DFT results

Li2MnV3O8 (R3m) (at 4 GPa) was studied in mBJ (remark: doubtful), where its effective mass of electrons equals 1.42 mₑ. A sheet of PbTiO3 was studied in r2SCAN+rVV10 (remark: doubtful), where its effective mass of electrons equals 2.18 mₑ. half-Heusler TiCoAs (No. 216) was studied in DFT-PBEsol, where its effective mass of electrons equals 2.75 mₑ. Within DFT (LDA), CsO$_3$Cl (No. 31) is found to have an effective mass of electrons of 1.32 mₑ. Within rev-vdW-DF2, CaZnBr$_4$ (No. 10) is found to have an effective mass of electrons of 0.36 mₑ. Within PBEsol+D3(BJ), CaCd$_2$As$_2$ (No. 164) is found to have an effective mass of electrons of 0.05 mₑ. Within r2SCAN+D3(BJ), Mg$_2$CaHgO$_4$ (No. 160) (at 20 GPa) is found to have an effective mass of electrons of 0.52 mₑ. Within DFT-PBE, LiCNS (No. 186) (remark: doubtful) is found to have an effective mass of electrons of 0.95 mₑ. Within r2SCAN+rVV10, SrCaHfZrO$_6$ (No. 216) (at 12 GPa) is found to have an effective mass of electrons of 0.49 mₑ. Within DFT-PBEsol, GaSbO$_4$ (No. 152) is found to have an effective mass of electrons of 0.41 mₑ. Sc$_2$InN$_3$ (No. 164) (-2% biaxial strain in the (10-10) plane) was studied in DFT-PBEsol (remark: doubtful), where its effective mass of electrons equals 0.50 mₑ. Cs$_2$PNO$_6$ (No. 6) (-2% biaxial strain in the (100) plane) was studied in DFT-PBEsol, where its effective mass of electrons equals 1.07 mₑ. Within DFT-PBE, tetragonal Ruddlesden-Popper Sr$_3$Hf$_2$O$_7$ (-1.6% biaxial strain in the (001) plane) is found to have an effective mass of electrons of 0.50 mₑ. Rb$_2$PtC$_2$ (No. 164) was studied in DFT-r2SCAN, where its effective mass of electrons equals 0.30 mₑ. Within r2SCAN+rVV10, Pb3HgTe4 (R3m) (remark: doubtful) is found to have an effective mass of electrons of 0.14 mₑ. Within mBJ, MnI$_2$ (No. 12) (+1.2% uniaxial strain along [010]) (remark: doubtful) is found to have an effective mass of electrons of 1.57 mₑ. Within r2SCAN+D3(BJ), MgCdZn$_2$O$_4$ (No. 6) is found to have an effective mass of electrons of 0.22 mₑ. CsRbSbTlCl6 (F-43m) was studied in rev-vdW-DF2, where its effective mass of electrons equals 0.25 mₑ. PbZrO2Se (P4/mmm) (at 7.5 GPa) was studied in optB88-vdW, where its effective mass of electrons equals 0.12 mₑ. Cu$_2$InGaO$_4$ (No. 187) was studied in DFT-PBE, where its effective mass of electrons equals 0.47 mₑ. Within DFT-PBEsol, Ca$_3$PbF$_8$ (No. 65) is found to have an effective mass of electrons of 1.20 mₑ. Ba$_3$HfTiO$_7$ (No. 107) was studied in DFT-r2SCAN, where its effective mass of electrons equals 0.75 mₑ. Within DFT-PBE, wurtzite CdSe (No. 186) is found to have an effective mass of electrons of 0.07 mₑ. Measurements on it find an electron mass of 0.13 m_e (wurtzite, 300 K). Within DFT-PBEsol, BaSr$_2$Ti$_3$O$_9$ (No. 164) is found to have an effective mass of electrons of 0.55 mₑ.